Simulation summary

When monoclinic Ta2Nb4AsP5 in Cm, #8 is calculated with GGA-PBEsol, the computed gap between the highest occupied and lowest unoccupied levels is 0.000 eV.

We ran r²SCAN on the (100) surface of CoAuSi2 in Pmn21 (3.5 Å film) and found that its work function Φ is 4.78 eV.